First-principles data

formula  system  functional  remark  result
amorphous InGaZnO<sub>4</sub> quenched at 270 K/ps  Zn atom (bonded to 4 O at 1.94 to 2.10 Å), defect-free, melt-quenched sample 3  r2SCAN with semicore states  such values missed their lab check; a learned potential made the glass  ⁶⁷Zn quadrupole coupling C_Q (eQV_zz/h) 26.1 MHz
one V atom on free-standing graphene with a four-atom hole (one C and its three neighbours) whose 6 rim atoms each carry one H  where it lands  r2SCAN+rVV10  this method missed its lab check  absolute out-of-plane displacement from the sheet mid-plane 1.32 Å
interstitial oxygen near the interface between amorphous HfO<sub>2</sub> and the underlying amorphous InGaZnO<sub>4</sub>  1.8 Å into the amorphous HfO2 from interface 1, bonded to 3 Hf at charge +2, bonded to 1 Ga + 2 Hf + 1 In at charge -2  HISS  one site in one model; the defect moves or rebonds away from this site; not converged with the cell's size; the same calculation in HSE06 missed its lab check  defect level (+2/0) above E<sub>V</sub> of a-InGaZnO<sub>4</sub> 2.16 eV
amorphous oxide with a metal composition of In:Ga:Zn = 3:1:1  O atom (bonded to 1 In, 2 Ga and 1 Zn; to 2 Ga and 1 Zn without the defect; 3.06 Å from the defect) at an O vacancy (charge 0; the missing O was bonded to 2 In and 1 Ga; nearest metals Ga at 1.6 Å, In at 1.9 Å, In at 2.6 Å, In at 3.5 Å and In at 3.7 Å)  r2SCAN meta-GGA  such values missed their lab check; a learned potential made the glass; it may ionize in a larger cell; the sign means little, as η is near 1  C_Q(¹⁷O) 3.02 MHz; η<sub>Q</sub> 0.92
fluorinated monoclinic HfO<sub>2</sub>(-111) surface at a F coverage of 18.3 nm⁻²  reaction Hf* + 4 F* + 2 NH3(g) → Hf vacancy + HfF4(NH3)2(g) at a top Hf atom (originally bonded to already come out onto the surface, 6.3 Å from its site, and has 6 F), reconstructed surface, 1.31 nm² cell  r2SCAN+rVV10  not checked against measurements; the surface has many rebuilt forms, and lower ones may exist; the surface is metastable, as it has a lower form  overall ΔE per removed atom 0.81 eV
a free-standing (-111) film of 2 cation layers cut from monoclinic (P21/c) HfO2  with 4 H2O taken up on each face per 44 Å² cell  LDA on r2SCAN+rVV10 geometries  the same calculation in r2SCAN+rVV10 missed its lab check  specific surface energy (mean of both faces, relative to the crystal and free H2O at 0 K) -0.83 J m⁻²; mean H<sub>2</sub>O uptake energy per molecule, relative to the adsorbate-free film (negative if downhill) -1.494 eV
SiCl<sub>2</sub>F<sub>2</sub>(ads) on CoSi<sub>2</sub>(111) with Si termination  -  rev-vdW-DF2  this method missed its lab check  binding energy to the surface (negative if bound) -0.32 eV; formation energy (gas-phase reference states: HF, SiH<sub>4</sub>, HCl, H<sub>2</sub>) -4.45 eV
Mo(C<sub>2</sub>H<sub>5</sub>)I<sub>3</sub>* + H* → MoI<sub>3</sub>* + C<sub>2</sub>H<sub>6</sub>* on Mo(110)  -  harmonic transition-state theory on r2SCAN+rVV10//rev-vdW-DF2  the same calculation in rev-vdW-DF2 missed its lab check on barriers; further bonds break past the saddle  log10 of the forward rate constant in site⁻¹ s⁻¹ at 200 °C and unit coverages 2.9; log10 of the forward rate constant in site⁻¹ s⁻¹ at 300 °C and unit coverages 4.7; log10 of the forward rate constant in site⁻¹ s⁻¹ at 400 °C and unit coverages 5.9